Co_6 supported on non-terminated Si(100) with a p(2×2) buckled-dimer structure, energetically best mounded or standing shape by r2SCAN+rVV10 (remark: an atom lies within the surface) => shortest Co-Co internuclear distance in the cluster 2.35 Å, shortest bond length to surface Si 2.25 Å, total Bader charge of the cluster -0.72 e, Hirshfeld-partitioned net spin moment on the supported cluster 7.9 μB, E$_{adh}$, frozen free-cluster reference (positive = bound) 14.71 eV